Crystal  Symmetry  Method  Remark  Formation energy from the elements [eV/atom]
C6Br6  P21/c  r2SCAN+D3(BJ)-ATM  -  0.04
PbGe3C2  P3m1  PET-MAD-S 1.6 (machine-learned potential)  -  0.79
Co$_3$Cu$_7$  Cm  SevenNet-l3i5 (machine-learned potential)  -  0.04
WTaMoCo$_5$  Cm  DFT (LDA)  doubtful: it includes the strain energy of another functional's geometry  -0.11
Zr$_2$Ir$_2$GaAl  P$\bar{6}$m2  RPA@r2SCAN  -  -0.80
Ti$_2$PtSiGe  Immm  r2SCAN+SOC  doubtful: it includes the strain energy of another functional's geometry  -0.82
K$_2$SF$_2$Cl$_4$  I4/mmm  WC  doubtful: it includes the strain energy of another functional's geometry  -1.41
AuCu3Sn4  C2/m  DFT (PBEsol)  -  -0.11